Simulation summary

PBE gives rhombohedral LaAlO3 ((0001) in-plane biaxial strain of +1.6%) (remark: doubtful) a hole mass (harmonic mean over directions) of 1.070 m_e.

optB88-vdW predicts that a sheet of PbI2 has a hole mass (harmonic mean over directions) of 1.274 m_e and a mean in-plane Young's modulus of the sheet of 14.19 N/m.